DFT results

GGA-PBEsol predicts that GaSc3 [P6_3/mmc, no. 194] has an E_f of -0.4 eV atom⁻¹.

r²SCAN predicts that CdAg2GeS4 [Pmn2_1, no. 31] has a mean linear thermal expansion coefficient at room temperature within the full quasi-harmonic approximation (r2SCAN) of 7.2 ppm/°C and an absolute ratio of negative- to positive-Grüneisen mode contributions to thermal expansion at room temperature, calculated with r²SCAN of 30 %.

r2SCAN+rVV10 predicts that the (001) face of parkerite (Bi2Ni3S2) (without spin polarization) has an E_surf of 0.4 J/m^2.

r2SCAN+rVV10 predicts that NaNd2OsO6 [P21/c] has a ρ of 7.71 g/cm3 and an E_hull (compound itself excluded from the hull) of -32 meV atom⁻¹.